Simulation summary

With r²SCAN, we obtain for Zr0.5Al0.34Hf0.16O1.83 glass (remark: a learned potential made the glass) a static dielectric constant of 18.7.